Relaxed structures from a DFT study of these cases:
- an O vacancy with added Cl near the interface of SiO2 on Si3N4
- an O vacancy near the interface of SiO2 on Si3N4

They can include metastable forms and reference structures, such as a clean host or a free molecule. Learned potentials proposed many of the starting structures, and made any amorphous part.

A periodic cell (ClH11N81O74Si97, charge -3), relaxed in r2SCAN:
264
Lattice="11.3 0 0 0 11.3 0 0.0291 0.0511 25.4063" pbc="T T T"
O 6.329 10.076 0.087
Si 6.898 8.559 0.217
N 1.802 6.427 0.309
Si 3.247 9.665 0.291
O 10.537 10.539 0.3
O 9.018 5.892 0.354
N 10.74 7.82 0.404
Si 9.673 2.206 0.676
O 5.029 5.862 0.753
N 4.218 8.294 0.775
O 11.131 2.904 0.876
N 1.71 9.209 0.87
Si 1.195 1.967 1.029
N 3.822 11.074 1.045
Si 6.166 4.749 1.08
Si 5.558 10.857 1.246
N 8.356 3.063 1.28
Si 3.512 3.801 1.312
Si 10.04 6.581 1.419
N 6.325 0.99 1.548
O 2.599 2.496 1.616
N 5.129 3.457 1.665
N 9.304 0.818 1.796
N 6.673 7.886 1.784
Si 1.552 6.094 1.948
Si 10.668 11.077 1.875
N 11.23 5.465 1.981
Si 7.817 1.551 2.054
N 0.714 0.836 2.176
N 2.747 4.949 2.295
Si 5.076 8.332 2.343
N 7.15 5.237 2.424
Si 1.36 9.114 2.593
Si 5.551 2.097 2.676
N 5.265 9.97 2.74
Si 8.078 3.845 2.808
N 11.033 9.71 2.828
Si 3.807 10.918 2.846
N 9.199 7.082 2.895
Si 7.447 6.887 2.961
H 10.309 9.021 2.994
N 1.556 7.464 3.077
N 7.105 2.489 3.378
N 4.376 1.13 3.513
Si 11.025 4.59 3.465
H 3.725 6.759 3.454
N 2.438 10.114 3.501
N 0.929 3.398 3.696
N 9.523 3.831 3.741
N 4.461 7.42 3.657
Si 0.742 1.671 3.805
Si 2.467 4.214 3.824
H 9.776 1.894 4.134
N 10.497 1.248 4.417
N 3.679 3.435 4.637
N 11.232 5.972 4.62
Si 9.736 6.72 4.561
N 6.884 7.386 4.554
N 2.013 1.109 4.808
N 2.505 5.521 4.843
Si 1.476 6.809 4.765
Si 3.591 1.806 4.919
N 8.514 5.566 5.134
Si 1.953 10.697 5.105
Si 5.297 7.175 5.156
H 7.435 2.456 5.285
Si 9.077 4.013 5.484
N 0.378 10.424 5.661
Si 10.325 0.334 5.81
N 9.324 7.819 5.829
Si 7.846 6.873 5.918
N 8.125 2.702 5.996
N 4.988 5.655 5.956
Si 3.518 4.705 6.078
N 1.927 7.696 6.186
N 3.162 10.165 6.229
H 11.009 4.887 6.339
N 8.957 10.717 6.31
H 5.648 10.697 6.366
N 4.239 1.541 6.481
N 5.126 8.277 6.533
N 10.283 4.242 6.621
Si 3.417 8.534 6.785
Si 9.34 9.119 6.911
Si 4.402 11.192 6.949
N 10.811 0.872 7.319
N 2.308 5.177 7.422
Si 5.876 5.286 7.407
N 7.077 6.597 7.396
Si 0.416 10.66 7.377
Si 4.428 3.015 7.459
Si 7.515 2.503 7.625
N 6.146 3.57 7.638
Si 1.89 6.777 7.737
N 7.757 9.187 7.776
Si 8.04 10.941 7.842
Si 6.385 8.165 7.854
N 10.825 9.295 7.933
N 6.854 0.911 7.984
N 1.676 0.198 8.158
N 0.7 3.133 8.247
Si 10.361 3.758 8.23
N 3.217 7.714 8.313
Si 0.573 1.481 8.499
N 9.019 2.715 8.53
Si 2.076 4.02 8.662
N 4.314 10.982 8.667
N 4.984 5.574 8.83
N 3.435 3.03 8.9
N 0.643 6.979 8.938
Si 0.31 8.63 9.291
N 8.989 11.186 9.255
Si 5.704 0.548 9.364
Si 4.332 7.014 9.429
Si 2.693 10.994 9.422
H 5.217 4.888 9.537
N 10.26 4.896 9.522
N 5.646 8.154 9.463
Si 9.487 1.515 9.707
N 1.762 9.553 9.889
N 11.163 1.374 10.07
H 9.527 4.647 10.172
N 1.73 4.817 10.174
Si 0.286 5.749 10.157
N 5.358 1.798 10.338
N 6.547 10.617 10.252
Si 3.794 2.254 10.45
N 2.616 0.943 10.605
Si 8.082 11.22 10.704
Si 5.901 9.175 10.81
N 8.316 1.623 10.949
N 10.903 8.717 10.853
N 3.84 6.51 11.021
H 8.788 7.077 10.964
Si 2.904 5.014 11.372
Si 1.021 1.324 11.488
Si 1.141 9.313 11.464
Si 9.966 7.567 11.691
N 3.632 3.51 11.758
N 11.158 6.28 11.794
N 4.442 9.183 11.895
O 7.006 8.786 11.988
N 0.81 10.754 12.244
Si 3.702 7.646 12.29
N 8.652 10.905 12.335
N 2.005 8.086 12.463
Si 8.82 1.424 12.555
N 10.197 2.226 12.796
O 2.219 5.491 12.796
Si 1.105 6.658 12.909
O 5.59 4.701 13.004
Si 7.418 10.016 13.018
N 6.026 11.086 13.077
Si 4.413 3.573 13.297
N 9.566 8.207 13.252
H 10.013 9.116 13.345
Si 4.642 10.174 13.281
O 7.735 1.784 13.748
N 4.613 7.044 13.748
Cl 3.146 0.334 13.786
O 5.153 2.235 13.778
Si 1.058 10.856 13.843
Si 5.979 5.967 13.912
O 7.425 6.757 13.878
Si 6.301 1.175 14.035
Si 11.136 2.215 14.094
O 1.12 3.205 14.22
O 0.694 6.905 14.489
Si 8.391 7.954 14.466
O 0.339 0.703 14.651
O 3.507 3.857 14.7
N 7.53 9.445 14.672
O 1.115 9.543 14.758
N 4.786 9.526 14.885
Si 4.401 7.908 15.21
Si 2.139 3.343 15.438
O 6.174 5.223 15.358
Si 1.335 8.077 15.409
O 6.244 0.5 15.543
O 10.323 2.672 15.468
Si 6.231 10.159 15.632
O 2.885 7.762 15.712
O 9.11 7.705 15.906
O 2.304 1.863 16.212
O 5.416 7.399 16.399
O 1.445 4.346 16.583
Si 6.22 6.022 16.741
Si 10.251 2.105 16.938
O 10.341 5.672 16.898
O 0.731 8.192 16.91
O 8.751 1.575 17.184
Si 9.22 6.784 17.223
O 0.02 0.959 17.337
O 6.122 9.893 17.255
Si 1.622 0.889 17.354
O 7.694 6.224 17.399
Si 0.136 4.652 17.523
O 1.918 10.557 17.456
O 5.402 5.115 17.764
O 10.611 3.327 17.946
Si 1.178 9.232 18.083
O 4.669 2.744 18.321
Si 7.943 1.766 18.546
O 7.244 3.23 18.599
O 9.627 7.53 18.628
Si 5.814 10.729 18.609
O 6.808 0.669 18.692
O 2.244 1.538 18.715
Si 5.762 3.878 18.713
O 11.076 9.716 18.748
O 4.355 0.116 18.761
O 0.572 5.283 18.946
Si 3.808 1.609 19.092
O 2.061 8.382 19.191
Si 9.956 8.845 19.526
O 8.998 1.462 19.727
O 8.547 9.595 19.768
O 6.018 9.82 19.949
O 5.693 4.562 20.172
O 3.83 6.551 20.19
Si 0.734 5.007 20.525
Si 2.504 7.468 20.478
O 3.918 2.111 20.627
O 1.825 3.814 20.671
Si 7.361 9.821 20.862
O 1.344 6.444 21.023
O 10.582 8.714 21.034
Si 4.819 5.586 21.065
Si 8.952 0.962 21.257
O 10.658 4.543 21.309
Si 3.11 3.231 21.466
O 7.649 11.296 21.529
O 10.229 11.333 21.602
O 2.915 8.466 21.698
O 5.809 6.491 21.939
O 8.96 2.386 22.04
O 3.957 4.53 21.952
O 7.29 8.659 21.988
Si 10.838 9.924 22.12
O 1.12 10.231 22.331
Si 10.058 3.519 22.463
O 2.65 2.415 22.755
Si 6.833 7.344 22.854
Si 2.197 9.184 22.949
O 11.299 2.626 22.959
O 8.114 6.421 23.24
O 10.144 9.422 23.478
Si 1.416 2.882 23.662
O 9.373 4.292 23.708
O 1.458 4.564 23.717
O 1.285 8.121 23.767
O 3.689 6.491 23.968
O 3.235 9.796 24.038
Si 8.36 5.328 24.439
N 6.132 7.721 24.358
Si 2.547 5.455 24.561
H 9.557 1.778 24.708
O 1.53 1.807 24.864
O 6.953 4.718 25
Si 4.724 7.101 25.104
Si 9.986 9.221 25.076
O 3.366 4.191 25.155
O 8.463 8.83 25.293
Si 1.095 7.951 25.369

A periodic cell (ClH11N81O74Si97, charge -2, net moment 1 μB), relaxed in r2SCAN:
264
Lattice="11.3 0 0 0 11.3 0 0.0291 0.0511 25.4063" pbc="T T T"
O 6.325 10.113 0.11
Si 6.892 8.593 0.228
N 1.809 6.448 0.327
Si 3.237 9.702 0.299
O 10.531 10.565 0.315
O 9.023 5.896 0.358
N 10.736 7.844 0.414
Si 9.666 2.232 0.686
O 5.023 5.896 0.771
N 4.212 8.334 0.79
O 11.123 2.927 0.903
N 1.701 9.236 0.873
Si 1.189 1.992 1.044
Si 6.158 4.778 1.085
N 3.811 11.116 1.064
N 8.343 3.085 1.286
Si 3.507 3.818 1.326
Si 5.545 10.889 1.263
Si 10.037 6.598 1.416
N 6.309 1.018 1.585
O 2.593 2.517 1.643
N 5.122 3.488 1.702
N 9.297 0.846 1.814
N 6.662 7.927 1.804
Si 10.659 11.104 1.885
N 11.232 5.486 1.989
Si 1.554 6.113 1.96
Si 7.81 1.578 2.069
N 0.71 0.862 2.198
N 2.749 4.96 2.325
N 7.145 5.265 2.427
Si 5.063 8.376 2.359
Si 1.345 9.148 2.586
Si 5.549 2.129 2.709
Si 8.074 3.875 2.809
N 11.021 9.738 2.841
N 5.246 10.016 2.767
N 9.189 7.098 2.896
Si 3.795 10.977 2.868
Si 7.434 6.912 2.962
H 10.3 9.038 2.978
N 1.534 7.498 3.081
N 7.106 2.523 3.398
Si 11.025 4.602 3.461
H 3.694 6.816 3.468
N 2.42 10.154 3.494
N 4.359 1.199 3.586
N 0.929 3.416 3.722
N 9.528 3.839 3.736
N 4.449 7.454 3.673
Si 0.752 1.689 3.823
Si 2.452 4.239 3.856
H 9.778 1.889 4.13
N 10.509 1.267 4.437
Si 9.714 6.713 4.548
N 11.215 5.978 4.629
N 6.872 7.391 4.57
N 3.583 3.476 4.831
N 2.498 5.594 4.819
Si 1.435 6.854 4.756
N 2.009 1.125 4.86
Si 3.584 1.833 5.048
N 8.482 5.557 5.115
Si 1.936 10.704 5.092
H 7.475 2.425 5.24
Si 5.284 7.192 5.163
Si 9.072 4.019 5.469
N 0.372 10.412 5.665
Si 10.338 0.321 5.802
N 9.319 7.783 5.844
Si 7.83 6.856 5.926
N 8.148 2.682 5.967
N 4.95 5.667 5.993
Si 3.448 4.806 6.066
N 1.886 7.712 6.2
N 3.133 10.141 6.2
H 5.618 10.696 6.275
N 8.981 10.68 6.277
H 10.919 4.976 6.391
N 5.107 8.282 6.545
N 4.229 1.534 6.616
N 10.221 4.294 6.658
Si 3.394 8.526 6.786
Si 9.352 9.086 6.906
Si 4.372 11.135 6.901
N 10.8 0.852 7.332
N 2.259 5.187 7.394
Si 5.845 5.276 7.424
N 7.054 6.583 7.404
Si 0.415 10.639 7.379
Si 7.536 2.488 7.574
N 6.188 3.582 7.643
Si 1.85 6.799 7.738
N 7.749 9.172 7.754
Si 8.056 10.909 7.762
N 6.873 0.863 7.869
Si 4.632 2.729 7.936
Si 6.369 8.158 7.856
N 10.814 9.288 7.952
N 1.687 0.183 8.145
N 0.621 3.141 8.277
Si 10.302 3.774 8.252
N 3.194 7.705 8.313
Si 0.591 1.474 8.477
N 8.996 2.691 8.534
Si 1.965 4.079 8.65
N 4.315 10.82 8.609
N 3.261 3.104 8.902
N 4.962 5.575 8.858
N 0.61 6.976 8.951
Si 5.705 0.436 9.163
N 8.935 11.174 9.214
Si 0.29 8.628 9.324
Si 4.32 7.038 9.439
Si 2.698 10.945 9.409
N 5.634 8.182 9.467
N 5.172 1.94 9.587
N 10.238 4.885 9.564
H 5.322 5 9.613
Si 9.488 1.466 9.657
N 1.746 9.541 9.9
N 11.166 1.288 10.045
N 1.715 4.848 10.186
H 9.434 4.756 10.162
Si 0.262 5.759 10.191
N 6.469 10.709 10.287
Si 3.661 2.269 10.366
N 2.629 0.901 10.589
Si 8.064 11.2 10.675
Si 5.846 9.213 10.821
N 10.908 8.725 10.899
N 8.437 1.588 11.006
N 3.836 6.568 11.039
H 8.794 7.096 11.002
Si 2.951 5.027 11.346
Si 0.814 1.091 11.523
Si 1.156 9.304 11.495
N 3.728 3.485 11.692
Si 9.97 7.569 11.745
N 11.157 6.27 11.82
O 6.976 8.778 11.949
N 4.417 9.287 11.908
N 8.722 10.744 12.222
Si 3.692 7.732 12.31
N 0.946 10.745 12.333
Si 9.069 1.161 12.523
N 1.975 8.064 12.49
N 10.661 1.643 12.695
O 2.248 5.425 12.778
O 5.507 4.871 12.94
Si 1.132 6.591 12.93
Si 7.461 9.963 13
N 6.164 11.136 13.049
Si 4.536 3.573 13.256
N 9.564 8.129 13.315
Si 4.661 10.373 13.267
Cl 3.432 0.72 13.479
O 5.63 2.459 13.655
H 10.26 8.796 13.65
O 8.104 1.608 13.772
N 4.563 7.173 13.767
Si 5.894 6.073 13.93
O 7.367 6.796 13.929
Si 6.558 1.213 14
Si 1.302 10.553 13.995
Si 0.025 1.913 14.185
O 1.192 3.032 14.193
O 0.75 6.706 14.525
Si 8.378 7.949 14.516
O 3.586 3.707 14.643
O 0.531 9.277 14.725
N 7.544 9.457 14.664
O 0.655 0.52 14.772
N 4.793 9.692 14.87
Si 4.344 8.083 15.206
O 10.294 2.397 15.339
Si 2.207 3.266 15.422
O 6.026 5.292 15.357
Si 1.201 7.982 15.431
O 6.379 0.586 15.511
O 2.803 7.995 15.63
Si 6.271 10.246 15.61
O 9.114 7.738 15.949
O 2.36 1.845 16.269
O 5.322 7.489 16.401
O 1.442 4.329 16.476
Si 6.123 6.097 16.741
Si 10.234 2.017 16.888
O 10.309 5.669 16.886
O 0.737 8.037 16.986
O 8.724 1.56 17.174
Si 9.182 6.777 17.241
O 6.165 9.966 17.226
Si 1.623 0.827 17.35
O 11.315 0.915 17.342
O 7.628 6.262 17.349
Si 0.141 4.643 17.446
O 1.89 10.487 17.418
O 10.6 3.309 17.777
O 5.34 5.172 17.779
Si 1.174 9.164 18.086
O 4.617 2.78 18.325
Si 7.921 1.807 18.536
O 7.21 3.268 18.525
Si 5.819 10.761 18.597
O 4.352 0.13 18.716
O 6.789 0.716 18.727
O 2.217 1.47 18.731
Si 5.727 3.91 18.695
O 9.585 7.481 18.668
O 11.066 9.654 18.735
O 0.585 5.2 18.895
Si 3.785 1.607 19.085
O 2.085 8.38 19.21
Si 9.938 8.816 19.536
O 8.984 1.529 19.719
O 8.54 9.592 19.757
O 6.013 9.833 19.924
O 5.704 4.568 20.169
O 3.836 6.544 20.211
Si 0.734 4.978 20.487
Si 2.507 7.454 20.49
O 3.909 2.089 20.626
O 1.835 3.8 20.668
Si 7.351 9.832 20.846
O 1.326 6.425 20.975
O 10.562 8.711 21.047
Si 4.829 5.578 21.079
Si 8.947 0.979 21.238
O 10.656 4.525 21.278
Si 3.116 3.217 21.469
O 7.647 11.308 21.504
O 10.224 11.341 21.569
O 2.901 8.445 21.72
O 3.969 4.513 21.957
O 5.81 6.484 21.965
O 7.265 8.677 21.982
O 8.96 2.385 22.052
Si 10.825 9.937 22.113
O 1.11 10.234 22.326
Si 10.053 3.527 22.456
O 2.647 2.42 22.767
Si 6.823 7.367 22.862
O 11.295 2.648 22.975
Si 2.186 9.194 22.954
O 8.113 6.46 23.259
O 10.134 9.458 23.485
Si 1.416 2.902 23.667
O 9.36 4.315 23.691
O 1.464 4.582 23.729
O 1.275 8.133 23.779
O 3.689 6.514 23.983
O 3.219 9.818 24.047
Si 8.355 5.348 24.437
N 6.126 7.755 24.371
Si 2.55 5.474 24.571
H 9.557 1.8 24.719
O 1.527 1.837 24.882
O 6.945 4.745 25.008
Si 4.719 7.135 25.117
Si 9.981 9.249 25.081
O 3.37 4.213 25.174
O 8.46 8.858 25.318
Si 1.092 7.969 25.377

A periodic cell (ClH11N81O74Si97, charge -1), relaxed in r2SCAN:
264
Lattice="11.3 0 0 0 11.3 0 0.0291 0.0511 25.4063" pbc="T T T"
O 6.308 10.148 0.137
Si 6.877 8.628 0.237
N 1.802 6.471 0.339
Si 3.216 9.734 0.307
O 10.513 10.586 0.308
O 8.999 5.906 0.36
N 10.723 7.861 0.413
Si 9.631 2.248 0.677
O 5 5.929 0.783
N 4.192 8.368 0.806
O 11.086 2.939 0.924
N 1.678 9.265 0.874
Si 1.157 2.009 1.047
Si 6.129 4.803 1.076
N 3.779 11.148 1.089
N 8.305 3.096 1.282
Si 3.482 3.826 1.316
Si 5.512 10.913 1.283
Si 10.015 6.614 1.403
N 6.269 1.041 1.613
O 2.564 2.531 1.655
N 5.092 3.514 1.717
N 9.263 0.861 1.813
N 6.637 7.965 1.821
Si 10.625 11.12 1.875
N 11.209 5.499 1.989
Si 1.531 6.127 1.96
Si 7.778 1.596 2.072
N 0.681 0.875 2.208
N 2.719 4.955 2.331
N 7.117 5.282 2.421
Si 5.038 8.41 2.37
Si 1.309 9.184 2.574
Si 5.52 2.158 2.724
Si 8.044 3.893 2.798
N 10.984 9.763 2.843
N 5.212 10.05 2.798
Si 7.404 6.924 2.949
N 9.161 7.106 2.892
Si 3.761 11.015 2.889
H 10.27 9.05 2.952
N 1.482 7.533 3.072
N 7.079 2.549 3.407
Si 10.987 4.603 3.446
H 3.634 6.872 3.457
N 2.389 10.173 3.508
N 4.312 1.261 3.632
N 0.886 3.412 3.731
N 9.5 3.83 3.727
N 4.416 7.469 3.676
Si 0.714 1.68 3.831
Si 2.392 4.23 3.849
H 9.728 1.842 4.101
N 10.472 1.258 4.448
Si 9.67 6.708 4.533
N 11.172 5.98 4.63
N 6.835 7.366 4.575
N 2.428 5.654 4.732
Si 1.353 6.905 4.727
N 1.965 1.124 4.901
N 3.44 3.507 4.99
Si 3.53 1.846 5.117
N 8.452 5.538 5.104
Si 1.9 10.696 5.103
H 7.409 2.45 5.216
Si 5.25 7.187 5.156
Si 9.039 4.001 5.455
N 0.336 10.382 5.672
Si 10.294 0.287 5.79
N 9.278 7.763 5.843
Si 7.797 6.827 5.919
N 8.069 2.695 5.963
Si 3.317 4.97 5.967
N 4.882 5.638 6.012
N 1.858 7.68 6.212
N 3.084 10.122 6.231
N 8.929 10.664 6.28
H 10.87 4.968 6.375
H 5.553 10.656 6.426
N 5.072 8.251 6.544
N 10.188 4.269 6.648
N 4.179 1.515 6.691
Si 3.364 8.501 6.799
Si 9.306 9.064 6.901
Si 4.284 11.111 6.982
N 10.762 0.828 7.315
N 2.29 5.144 7.377
Si 5.802 5.244 7.435
N 7.016 6.524 7.389
Si 0.373 10.61 7.386
Si 7.48 2.46 7.56
N 6.071 3.515 7.658
N 7.71 9.134 7.74
Si 1.833 6.772 7.751
Si 7.992 10.874 7.768
N 6.805 0.847 7.918
Si 6.342 8.108 7.855
N 10.773 9.257 7.955
Si 4.683 2.523 8.113
N 1.647 0.167 8.164
Si 10.271 3.755 8.242
N 0.605 3.123 8.264
N 3.169 7.677 8.326
Si 0.549 1.459 8.434
N 8.942 2.68 8.508
Si 1.97 4.033 8.643
N 4.219 10.82 8.704
N 4.899 5.52 8.841
N 3.271 3.049 8.903
N 0.59 6.925 8.947
N 8.897 11.147 9.198
Si 5.674 0.34 9.251
Si 0.237 8.579 9.324
N 5.636 8.112 9.441
Si 4.306 6.999 9.451
Si 2.603 10.929 9.469
Si 9.417 1.442 9.618
N 10.238 4.817 9.582
H 5.256 4.954 9.604
N 5.104 1.828 9.728
N 1.674 9.536 9.912
N 11.102 1.251 9.993
H 9.371 4.832 10.099
N 1.718 4.796 10.172
Si 0.258 5.702 10.211
N 6.495 10.608 10.269
Si 3.569 2.256 10.453
N 2.403 0.953 10.694
Si 8.066 11.146 10.697
Si 5.851 9.113 10.839
H 8.815 6.955 10.94
N 10.887 8.633 10.9
N 8.456 1.552 11.009
N 3.854 6.478 11.032
Si 0.655 0.837 11.413
Si 2.937 5.005 11.367
Si 1.156 9.181 11.509
N 3.665 3.445 11.731
Si 9.945 7.462 11.736
N 11.165 6.199 11.841
N 4.443 9.176 11.809
O 7.045 8.716 11.898
N 8.712 10.717 12.247
Si 3.776 7.683 12.29
N 0.837 10.635 12.332
N 2.023 7.982 12.4
Si 9.098 1.135 12.529
N 10.809 1.622 12.623
O 2.233 5.393 12.79
O 5.57 4.753 12.918
Si 1.151 6.59 12.939
Si 7.379 9.919 12.99
N 6.11 11.075 13.005
Si 4.375 10.525 13.229
Si 4.541 3.522 13.271
N 9.548 8.059 13.272
H 10.023 8.943 13.413
O 5.471 2.276 13.626
O 8.083 1.634 13.708
N 4.65 7.097 13.733
Si 6.536 1.123 13.944
Si 5.954 5.969 13.91
O 7.435 6.67 13.873
Si 0.823 10.63 14.034
Si 0.195 2.038 14.116
O 1.192 3.29 14.223
O 1.208 0.805 14.501
O 0.822 6.882 14.519
Si 8.351 7.89 14.482
O 3.635 3.762 14.643
N 7.468 9.356 14.616
O 1.632 9.43 14.693
N 4.741 9.638 14.89
Cl 10.276 10.468 14.989
O 10.351 2.287 15.215
Si 4.5 8.003 15.206
O 6.112 5.174 15.335
O 6.421 0.52 15.466
Si 2.267 3.393 15.453
Si 1.551 8.002 15.462
Si 6.209 10.181 15.579
O 3.058 7.59 15.828
O 9.072 7.724 15.923
O 2.414 1.993 16.316
O 5.617 7.448 16.305
O 1.575 4.48 16.502
Si 6.28 6.013 16.702
Si 10.294 2.049 16.801
O 10.472 5.791 16.84
O 0.835 8.243 16.888
O 8.787 1.634 17.135
Si 9.259 6.79 17.215
O 6.145 9.963 17.219
O 0.107 0.983 17.27
O 7.781 6.104 17.339
Si 1.711 0.942 17.388
Si 0.236 4.726 17.425
O 1.978 10.608 17.482
O 10.674 3.382 17.607
O 5.437 5.184 17.774
Si 1.229 9.28 18.084
O 4.684 2.822 18.37
Si 7.984 1.82 18.511
O 7.274 3.279 18.579
O 9.639 7.534 18.629
Si 5.851 10.784 18.575
O 6.864 0.713 18.663
Si 5.799 3.945 18.726
O 11.098 9.723 18.719
O 4.402 0.19 18.758
O 2.273 1.574 18.778
O 0.598 5.203 18.919
Si 3.848 1.663 19.135
O 2.093 8.431 19.203
Si 9.979 8.861 19.513
O 9.056 1.519 19.684
O 8.573 9.611 19.764
O 6.043 9.863 19.913
O 5.741 4.626 20.19
O 3.841 6.583 20.204
Si 0.751 5.015 20.51
Si 2.516 7.499 20.479
O 3.954 2.142 20.678
O 1.847 3.837 20.712
Si 7.373 9.865 20.836
O 1.338 6.471 20.976
O 10.607 8.75 21.027
Si 4.839 5.629 21.078
Si 8.972 1.006 21.214
O 10.666 4.573 21.296
O 7.666 0.048 21.482
Si 3.14 3.265 21.501
O 10.24 0.073 21.591
O 2.908 8.483 21.722
O 8.964 2.423 22.011
O 3.985 4.571 21.974
O 5.796 6.552 21.974
O 7.277 8.73 21.999
Si 10.835 9.962 22.11
Si 10.045 3.562 22.445
O 1.114 10.268 22.357
O 2.66 2.469 22.801
Si 6.818 7.421 22.863
O 11.281 2.679 22.983
Si 2.191 9.22 22.957
O 8.097 6.498 23.27
O 10.13 9.461 23.476
Si 1.402 2.934 23.669
O 9.332 4.332 23.687
O 1.443 4.616 23.746
O 1.283 8.151 23.784
O 3.677 6.55 23.995
O 3.217 9.845 24.062
Si 8.331 5.37 24.426
N 6.115 7.794 24.384
Si 2.541 5.504 24.569
H 9.533 1.816 24.711
O 1.5 1.868 24.891
O 6.919 4.769 25.007
Si 4.707 7.172 25.123
Si 9.968 9.267 25.068
O 3.361 4.239 25.173
O 8.448 8.89 25.34
Si 1.08 7.99 25.375
